With r2SCAN+rVV10, we obtain for the reaction Cl* + H* → HCl(g) (recombinative desorption) at the two atoms of one dimer (Si-Cl and Si-H) on H-covered silicon (001) surface with 2×1 periodicity, apart from the reaction site, containing one subsurface P atom just under the reaction site (2.36 nm² surface cell) (remark: not checked against measurements) a ΔE$_{rxn}$ (separated products) of 2.17 eV, a reaction energy to the adsorbed products, before desorption of 1.97 eV and a desorption energy of the gaseous product of 0.19 eV.

With r2SCAN+rVV10//rev-vdW-DF2, we obtain for hydrogen transfer from adsorbed CH$_2$ to the Si-terminated TiSi(210) surface (b < c < a setting) to form adsorbed CH (remark: not checked against measurements) a reaction energy E$_{rxn}$, non-interacting separate adsorbates of 0.30 eV.

With RPBE//rev-vdW-DF2, we obtain for the reaction Ti(NH2)CpCl3* → TiCpCl3* + NH2* on N/Ti-terminated TiN(100) (remark: this method puts whole depositions too far uphill) a reaction energy E$_{rxn}$, non-interacting separate adsorbates of 0.71 eV.

Calculations on the elementary step CH$_3$C(O)O* + * → CH$_2$C(O)O* + H* on Ru(0001) with optB88-vdW//rev-vdW-DF2 (remark: not checked against measurements) yield a reaction energy E$_{rxn}$, non-interacting separate adsorbates of 0.16 eV.

With ωB97M-V//r2SCAN+rVV10, we obtain for the reaction N-H* + N-SiH2Cl* → (N)2SiH2* + HCl (later ligand exchange; following N-H* + SiH2Cl2 → N-SiH2Cl* + HCl; the grafted Si is bonded to one NH of the surface) on β-Si3N4(0001) with 6.0 NH2 and 6.0 NH per nm² (1.50 nm² cell) (remark: not checked against measurements) a reaction energy to the separated products at the best site found of 1.08 eV.

Calculations on the reaction [C4H12NSi]* + Ru(cymene)(chd) → [C4H12NSi]Ru(cymene)* + chd (Ru(cymene)(chd) = (1,3-cyclohexadiene)(p-cymene)ruthenium) at a full inhibitor layer of bis(dimethylamino)dimethylsilane (bound by SiMe2(NMe2)2 + H* → SiC4H12N* + C2H7N; 2.1 per nm²), less one molecule per cell, on amorphous SiO$_2$ film surface with an areal OH density of 4.1/nm² (1.45 nm² supercell) with HSE06-D3(BJ)//r2SCAN+rVV10 (remark: not checked against measurements; one patch of a glass that a learned potential made; other bonds change too; the reference layer relaxed to a lower form; the separated products may be too high; the slab has a lower form) yield an energy of the separated products relative to the separated reactants of 1.47 eV.

Calculations on the surface reaction BBr_ads + H_ads → HBr_ads + B_ads on Mo(110) with rev-vdW-DF2 (remark: not checked against measurements) yield a reaction energy E$_{rxn}$, non-interacting separate adsorbates of 1.67 eV.

With optB88-vdW//rev-vdW-DF2, we obtain for the reaction NH* + O* → OH* + N* on Si-terminated C54-TiSi2(111) (remark: not checked against measurements) a reaction energy E$_{rxn}$, non-interacting separate adsorbates of 0.38 eV.

Calculations on the reaction CHCC* → CHC* + C* on Si-terminated PtSi(011) (axes b < a < c) with RPBE//rev-vdW-DF2 (remark: not checked against measurements) yield a reaction energy E$_{rxn}$, non-interacting separate adsorbates of 1.28 eV.

With optB88-vdW//rev-vdW-DF2, we obtain for CF$_3$CO(a) → CF$_3$(a) + CO(a) on nitrogen-precovered rhodium (111) at 4.0 N nm⁻² (surface cell area 1.01 nm²) (remark: not checked against measurements) a reaction energy E$_{rxn}$, non-interacting separate adsorbates of -0.84 eV.

Calculations on the dissociation of adsorbed NO into adsorbed N and O on Al-terminated θ-CuAl$_2$(001) with optB88-vdW//rev-vdW-DF2 (remark: not checked against measurements) yield a reaction energy E$_{rxn}$, non-interacting separate adsorbates of -3.76 eV.

With PBE0-D3(BJ) on r2SCAN+rVV10 geometries, we obtain for the reaction Ti-O + NH3 → Ti-NH2 + H-O of one molecule with one Ti-O bond in glassy TiO$_2$ (one typical bond, r = 1.82 Å, θ(Ti–O–Ti) = 146°, nearest neighbors of attacked Ti: 5 O, of leaving O: 2 Ti) (remark: the same calculation in r2SCAN+rVV10 missed its lab check on reaction energies; a learned potential made the glass; other bonds change too; the search is unsure in glasses with a metal; the attacked bond doesn't fully break) a reaction energy relative to the gas-phase molecule and the pristine glass (negative = exothermic) of 1.27 eV.

With RPBE//rev-vdW-DF2, we obtain for the reaction CHC(CF3)O* → CC(CF3)O* + H* on Ir(111) (remark: not checked against measurements) a reaction energy E$_{rxn}$, non-interacting separate adsorbates of 0.34 eV.

Calculations on the reaction Ni(tmeda)* → Ni(CH3N(CH2)CH2CH2N(CH3)CH3)* + H* on Al/Ni-terminated NiAl(110) (tmeda: tetramethylethylenediamine) with rev-vdW-DF2 (remark: this method puts whole depositions too far uphill) yield a reaction energy E$_{rxn}$, non-interacting separate adsorbates of 0.43 eV.

With r2SCAN+rVV10, we obtain for the reaction In-O + HF → In-F + H-O of one molecule with one In-O bond in glassy In$_2$O$_3$ (a single bond of length 2.24 Å selected for low TS energy, target In bound to 5 O, departing O bound to 4 In at 97°, 101° and 135° from the bond) (remark: this method missed its lab check on reaction energies; a learned potential made the glass; other bonds change too; the search is unsure in glasses with a metal; the molecule falls apart with no barrier) a reaction energy relative to the gas-phase molecule and the pristine glass (negative = exothermic) of -0.79 eV.

Calculations on the reaction CH$_3$CH$_2$C* → CH$_3$CHC* + H* on Ru/Si-terminated CsCl-type RuSi(110) with RPBE//rev-vdW-DF2 (remark: not checked against measurements) yield a reaction energy E$_{rxn}$, non-interacting separate adsorbates of 0.14 eV.